Calculated properties

## Ba₄Pt₄CdZn₂In in P222, orthorhombic
DFT (PBEsol) results
calculated density: 9.21 g/cm3
energy relative to competing phases: 59 meV/atom
density of states at the Fermi level: 0.48 per eV per atom

## IrCuAl₂ in Fm-3m, cubic
r2SCAN+rVV10 results
calculated density: 9.73 g/cm3
energy relative to competing phases: 86 meV/atom
cohesive energy: 5.42 eV/atom
density of states at the Fermi level: 0.34 per eV per atom

## Ba₂La₃Pt₃ in P6₃/mcm, hexagonal
r2SCAN+rVV10 results
calculated density: 9.00 g/cm3
cohesive energy: 5.19 eV/atom
density of states at the Fermi level: 0.733 per eV per atom

## Na₃C₂As in R-3m, rhombohedral
r2SCAN meta-GGA results
calculated density: 2.37 g/cm3
energy relative to competing phases: 30 meV/atom
cohesive energy: 3.89 eV/atom
density of states at the Fermi level: 0.21 per eV per atom

## TiV₃Pt₈ in Amm2, orthorhombic
r2SCAN meta-GGA results
calculated density: 16.46 g/cm3
energy relative to competing phases: 70 meV/atom
cohesive energy: 6.00 eV/atom
density of states at the Fermi level: 0.73 per eV per atom

## ditantalum pentoxide in C2/m, monoclinic
r2SCAN meta-GGA results
calculated density: 7.95 g/cm3
energy relative to competing phases: 40 meV/atom
cohesive energy: 7.35 eV/atom
experiment: Ta2O5 (phase not stated): density = 8.24 g/cm³; Ta2O5 (rhombic): cohesive energy = 7.1745 eV per atom (0 K)

## Gd₁₆CoSi₇O₄₀ in P1, triclinic
r2SCAN meta-GGA results
calculated density: 6.78 g/cm3
energy relative to competing phases: 12 meV/atom
cohesive energy: 6.82 eV/atom

## Ni18ZnGa11Al6 in P-62m
r2SCAN meta-GGA results
calculated density: 6.85 g/cm3
energy relative to competing phases: 75 meV/atom
cohesive energy: 4.25 eV/atom
density of states at the Fermi level: 0.36 per eV per atom

## La₄₇MgNi₁₅C in Cm, monoclinic
r2SCAN meta-GGA results
calculated density: 6.42 g/cm3
energy relative to competing phases: 20 meV/atom
cohesive energy: 4.28 eV/atom
density of states at the Fermi level: 1.02 per eV per atom

## LaMn3Ti4O12 in Im-3
r2SCAN+U results
calculated density: 5.22 g/cm3
energy relative to competing phases: 31 meV/atom
density of states at the Fermi level: 0.14 per eV per atom

## BSF in P-3m1, trigonal
optB86b-vdW results
calculated density: 2.46 g/cm3
energy relative to competing phases: 13 meV/atom

## Zr36WAl17C18 in P-6m2
DFT (PBEsol) results
calculated density: 5.66 g/cm3
energy relative to competing phases: 52 meV/atom
density of states at the Fermi level: 0.41 per eV per atom